First-principles data

With r2SCAN, we obtain for La2ZnFeO6 (space group C2/m) a formation energy from the elements of -2.68 eV per atom.
Calculations on YHfPt6 (space group P4/mmm) with r2SCAN yield a formation energy from the elements of -1.14 eV per atom.
Calculations on LaMg3Si8 (space group P-4m2) with r2SCAN yield a formation energy from the elements of 0.01 eV per atom.
Calculations on RuPt7 (space group Fm-3m) with r2SCAN yield a formation energy from the elements of 0.02 eV per atom.
With r2SCAN, we obtain for ilmenite sodium bismuthate (space group R-3) a formation energy from the elements of -1.28 eV per atom.
Calculations on CdGaPS (space group P3m1) with r2SCAN yield a formation energy from the elements of -0.62 eV per atom.
With r2SCAN, we obtain for ZnTiN2 (space group Pna21) a formation energy from the elements of -1.07 eV per atom.
Calculations on Bi4CdSe7 (space group C2/m) with r²SCAN+rVV10 yield a formation energy from the elements of -0.48 eV per atom.
With r²SCAN+rVV10, we obtain for MgAl2Te4 (space group I-4) a formation energy from the elements of -0.69 eV per atom.
Calculations on AgCu2AsS4 (space group Pmn21) with HSE06 yield a formation energy from the elements of -0.26 eV per atom.
Calculations on Sc3GaS (space group Pnma) with r2SCAN yield a formation energy from the elements of -1.16 eV per atom.
With r²SCAN+rVV10, we obtain for CdGeAsP (space group I2_12_12_1) a formation energy from the elements of -0.14 eV per atom.